Compound; Space group; System; Theory; Remark; Result
BaMgTe2; R3m, rhombohedral; -; DFT (PBEsol); doubtful; average electron effective mass 0.52 m₀
Ti6InSi; P-6m2, hexagonal; -; DFT-LDA; -; mean atomic volume 15.8 Å³/atom
V3W2; Fmmm, orthorhombic; -; WC; -; calculated energy band gap 0.00 eV
V2NbFe; Fm-3m; -; SevenNet-0 (machine-learned potential); -; "isotropic aggregate VP 5.751 km s⁻¹; speed of sound (shear waves, polycrystal) 2.093 km s⁻¹; θD from the mean sound velocity 297.0 K"
RbSr3ZnPAs2; Pmm2, orthorhombic; -; HSE06 hybrid DFT; -; mean atomic volume 36.5 Å³/atom
KBaI3; Cmcm; -; PET-OMat-S (machine-learned potential); -; ω_max(Γ) of the simulation cell 107.5 cm-1
CaLiSn; I4/mmm, tetragonal; on the lattice of CaLiBi; PBEsol+D3(BJ); doubtful; density of states within about 0.2 eV of the Fermi energy 0.758 states/eV per atom
BaPbSO6; P312, trigonal; -; r2SCAN meta-GGA; -; lowest zone-center optical phonon frequency (negative if imaginary) 69.18 cm-1